Cs1 S4 Tl1 W1 in P21/m, monoclinic by r²SCAN+rVV10 shifted to the HSE06 gap => n∞ 2.36, ion-clamped dielectric constant 5.55, refractive index at a wavelength of 589 nm 2.55, zero-frequency electronic birefringence Δn(0) 0.136, Δn at 589 nm 0.199, Abbe's number 7.6
Nb3 O14 P1 Sr4 in P1, triclinic by r²SCAN shifted to the HSE06 gap => n∞ 1.98, ion-clamped dielectric constant 3.90, refractive index at a wavelength of 589 nm 2.02, zero-frequency electronic birefringence Δn(0) 0.069, Δn at 589 nm 0.072, Abbe's number 30
Ce1 Na2 O4 V1 in P2/m, monoclinic by r²SCAN+U shifted to the HSE06 gap => n∞ 2.22, ion-clamped dielectric constant 4.92, refractive index at a wavelength of 589 nm 2.92, zero-frequency electronic birefringence Δn(0) 0.651, Δn at 589 nm 1.696, direct absorption onset at α = 1 μm⁻¹ 1.89 eV
KPdHCl6 in P-1 by r²SCAN+rVV10 shifted to the HSE06 gap => n∞ 2.25, ion-clamped dielectric constant 5.06, refractive index at a wavelength of 589 nm 2.69, zero-frequency electronic birefringence Δn(0) 0.275, Δn at 589 nm 0.514, direct absorption onset at α = 1 μm⁻¹ 2.26 eV